Computed values

Compound; Symmetry; Functional; Result
Nb1 Ni6 Ti1; P-6m2, #187; r2SCAN; "electric field gradient (EFG) V_zz at titanium nuclei -1.96 ×10²¹ V/m²; η of the EFG at Ti 0.00; absolute value of the nuclear quadrupole coupling constant of titanium 11.7 MHz; highest pure quadrupole resonance frequency of titanium 2.51 MHz; electric field gradient (EFG) V_zz at niobium nuclei -5.79 ×10²¹ V/m²; η of the EFG at Nb 0.00"
As2 Ce1 Li3; P-3m1, #164; r2SCAN; atomic volume 18.8 Å3/atom
Ba2(C2O4)2·7H2O; C2/c, #15; r²SCAN+rVV10; E_f -1.45 eV atom⁻¹
Co1 Ti2 Zr1; Pnma, #62; r2SCAN; "wavelength of the reflectance dip 700 nm; reflectance at the dip minimum 55 %"
Ge2 Mn3 Y1; C2/m, #12; r2SCAN; E_f -0.47 eV atom⁻¹
Mg5PdZn2; I4/mcm; r2SCAN; "abs. cross section per particle volume (small sphere in water, 400–700 nm) 10 μm²/μm³; abs. cross section per particle volume (small sphere in water, 700–1350 nm) 1.7 μm²/μm³"
RuTa3Se8; Imm2; r²SCAN+rVV10; E_f -0.82 eV atom⁻¹
Au6 Ba2 Si3; P-62m, #189; r2SCAN; "reflectivity for light of wavelength 450 nm 42 %; reflectivity for light of wavelength 550 nm 46 %; reflectivity for light of wavelength 633 nm 53 %; reflectivity for light of wavelength 650 nm 53 %"